First-principles data

PBEsol gives CHf3N3Ta in Pmmm, No. 47 (remark: without LO-TO splitting) a highest Γ-point phonon frequency of 629 cm⁻¹.

r²SCAN predicts that BaNiP2V in I-4m2, No. 119 (remark: without LO-TO splitting) has a highest Γ-point phonon frequency of 410 cm⁻¹.

rVV10 gives S8TiV2W in Pmm2, No. 25 an electronic density of states near the Fermi level (within about 0.4 eV) of 0.492 states/eV per atom, a near-EF spin polarization of 18.47 %, a VRH shear modulus G of 26.01 GPa, a VRH Young's modulus of 66.84 GPa, a maximum local spin moment of 0.772 μB and a Hill-averaged Poisson ratio of 0.285.

PBEsol predicts that CoIrW2 in Pmmm, No. 47 has a bulk modulus B0 of 334 GPa.